Calculated properties

Formula	Case	Theory	Remark	Result
initially bare Mo(110), then modified (added Cl: 1.2 per nm²)	recoil ejection of Cl from the surface, kick along the outward normal to the Cl atom, which has 3 Cl-Mo bonds to the surface and is outermost, 0.84 nm² cell at 0 K	RPBE on r2SCAN geometries	the same calculation in r2SCAN missed its lab check on differences between elements' cohesive energies	single-point removal energy of neutral Cl with no geometry optimization 3.91 eV
Si(100)-(2×1) with one OH and one H on each dimer, all OH on the same side of the dimer row	recoil ejection of H from the surface, 1.18 nm² slab at 0 K, H launched along the outward normal from 0.64 Å below the top atom, 1 bond to substrate Si	RPBE on r2SCAN geometries	the same calculation in r2SCAN missed its lab check on differences between elements' cohesive energies	single-point removal energy of neutral H with no geometry optimization 3.33 eV
hydroxylated monoclinic HfO2(001), with 7.6 bridging OH per nm², then modified (OH replaced by Br: 0.9 per nm²)	recoil ejection of Br from the surface, momentum imparted along the outward normal to the topmost atom, Br, held to the surface by 1 Br-Hf bond, 1.06 nm² surface cell at 0 K	DFT (r2SCAN)	not checked against measurements	single-point removal energy of neutral Br with no geometry optimization 5.20 eV
initially bare Cu(111), then modified (added S: 1.5 per nm²)	recoil ejection of CuS from the surface, kick along the outward normal to the group CuS as a whole with ligands that it shared with its neighbours, which has 9 Cu-Cu and 2 S-Cu bonds to the surface and whose Cu lies 1.60 Å below the highest atom, 0.66 nm² cell at 0 K	r2SCAN+rVV10 on r2SCAN geometries	the same calculation in r2SCAN missed its lab check on differences between elements' cohesive energies	unrelaxed removal energy of neutral CuS (all atoms fixed) 6.64 eV
GaN(10-10), with one OH on each top Ga and one H on each top N	recoil ejection of Ga(OH) from the surface, kick along the outward normal to the group Ga(OH) as a whole, which has 3 Ga-N bonds to the surface and whose Ga lies 2.15 Å below the highest atom, 0.99 nm² cell at 0 K	DFT (r2SCAN)	not checked against measurements	unrelaxed removal energy of neutral Ga(OH) (all atoms fixed) 7.36 eV
initially bare TiN(100), then modified (N replaced by 3 F: 1.4 per nm²)	recoil ejection of TiF from the surface, kick along the outward normal to the group TiF as a whole, which has 4 Ti-N and 1 Ti-F bonds to the surface and whose Ti lies 1.79 Å below the highest atom, 0.71 nm² cell at 0 K	r2SCAN+rVV10 on r2SCAN geometries	not checked against measurements	unrelaxed removal energy of neutral TiF (all atoms fixed) 7.50 eV
Pt(111), with a quarter layer of O in fcc hollows (2×2)	recoil ejection of O from the surface, topmost O, bonded to 3 Pt atoms of the slab, initial velocity along the outward normal, 1.07 nm² supercell, T = 0 K	RPBE on r2SCAN geometries	the same calculation in r2SCAN missed its lab check on differences between elements' cohesive energies	single-point removal energy of neutral O with no geometry optimization 3.82 eV
reconstructed OH-terminated amorphous SiO2 after addition of HCl at 2.8 per nm²	recoil ejection of Cl from the surface, kick along the outward normal to the Cl atom, which has no covalent bonds to the surface and lies 0.25 Å below the highest atom, 1.45 nm² cell at 0 K	DFT (r2SCAN)	not checked against measurements; it's an ion on the surface but leaves neutral, so this includes moving an electron; a learned potential made the glass	single-point removal energy of neutral Cl with no geometry optimization 5.65 eV